- free-standing fluorite-type CeO2 (Fm-3m) nanosheet with (111) faces and 5 cation layers, with 3 HF taken up on each face per 51 Å² cell: one-shot HSE06 on r²SCAN+rVV10 orbitals and geometries (remark: not checked against measurements; sensitive to the arrangement of H; one-shot gaps come out too wide in this compound; the k-mesh can miss a band edge) electron affinity (mean of both faces) 4.05 eV, calculated band gap (counting any surface states) 4.5 eV
- freestanding Hf0.5Zr0.5O2 membrane with (100) faces and 6 cation layers, derived from the antipolar orthorhombic Pbca polymorph, indexed on a 10.0 × 5.2 × 5.1 Å cell, Hf and Zr in alternate planes, with 1 × (3 O replaced by 2 N) on each face per 27 Å² cell: one-shot HSE06 on r²SCAN+rVV10 orbitals and geometries (remark: not checked against measurements; the k-mesh can miss a band edge) electron affinity (from the bulk band edge, face with the higher vacuum level) 2.55 eV, electron affinity (from the bulk band edge, face with the lower vacuum level) 1.20 eV